Simulation summary

We ran r2SCAN meta-GGA on the cesium cadmium scandium fluoride CsCdScF6 (Imma, #74) and found that its CBM effective mass is 0.63 m_0.
We ran r2SCAN+rVV10 on the rubidium potassium uranium telluride RbK2UTe4 (P2/m, #10) and found that its CBM effective mass is 3.50 m_0.
When TlH2PO4 (P-1) is calculated with r2SCAN meta-GGA, the CBM effective mass is 0.99 m_0.
We ran r2SCAN meta-GGA on LiAl(CN2)2 (Pbcn) and found that its CBM effective mass is 0.86 m_0.